First-principles data

r2SCAN run on Na6OBr4 in R-3c finished: conduction-band effective mass = 0.36 m_e
r²SCAN+rVV10 run on Fr3Rb2Br5 in C2/m finished: conduction-band effective mass = 0.36 m_e
r2SCAN run on Ba2MnSe2F2 in P-4m2 finished: conduction-band effective mass = 0.84 m_e
r²SCAN+rVV10 run on MgGe2Br6 in C2/m finished: conduction-band effective mass = 0.52 m_e